Calculated properties

compound; method; remark; shortest interatomic distance to Ru at the equilibrium adsorption site (lowest in energy) [angstrom]; height above the topmost atom of the clean surface at the most stable adsorption site [angstrom]; q_Bader at the most stable adsorption site [e]; absolute value of the Hirshfeld-projected spin moment on the adatom, most stable site [μB]
single Ru adatom on Ru(0001) with 25% of the surface-layer atoms replaced by Sn; PBEsol; "functionals disagree on its spin; the added element's arrangement is assumed"; 2.35; 1.14; -0.11; 0.00